First-principles data

the Nb4SnBa6O18 (0001) surface [R-3m, #166] was studied in r2SCAN, where its ionization potential (IP) equals 5.10 eV.

the Ni3Gd2Si (10-12) surface [P6_3/mmc, #194] was studied in r2SCAN, where its E_surf equals 1.34 J m-2.

Within r2SCAN, KGeSb [P6_3mc, #186] is found to have an incompressibility of 29 GPa.

the TiHfN (010) surface [Cmmm, #65] was studied in r2SCAN, where its E_surf equals 2.53 J m-2.

Within r2SCAN+U, Mo2Y5O12 [C2, #5] is found to have a theoretical density of 5.48 g cm⁻³ and an energy relative to competing phases of -6 meV/atom.

Within r2SCAN+U, double perovskite IrCuSr2O6 is found to have a magnetization M of 0.00 μB/atom.

Within r2SCAN, the Au5La2Ge3 (120) surface [Ibam, #72] (slab: large) is found to have a ΔE_OH* (r2SCAN) of -1.04 eV.

Within PBEsol, Ga8InPd16Zr7 [Fm-3m, #225] is found to have a theoretical electronic band gap of 0.00 eV.